First-principles data

At the r2SCAN+rVV10 level, Sc<sub>5</sub>BiSb<sub>4</sub> [Immm, orthorhombic] shows a ρλ along the worst axis of 48.4 ×10⁻¹⁶ Ω m².